LaIn₃S₆ (P2₁/m) was studied in DFT (r2SCAN), where its shortest In–S bond length equals 2.55 Å and its shortest La–S bond length equals 2.87 Å.

Hf₆Zn₆O (Fd3̄m) was studied in DFT (r2SCAN), where its shortest Hf–O bond length equals 2.30 Å and its distance between nearest zinc atoms equals 2.56 Å.

betaI-lithium cobalt orthosilicate was studied in r²SCAN+U, where its shortest Si–O bond length equals 1.64 Å, its shortest Li–O bond length equals 1.92 Å and its shortest Co–O bond length equals 1.97 Å.

Within r²SCAN+U, Sr₂MnTaO₆ (P2₁/c) is found to have a shortest Mn–O bond length of 1.93 Å, a shortest Ta–O bond length of 1.97 Å and a shortest Sr–O bond length of 2.55 Å.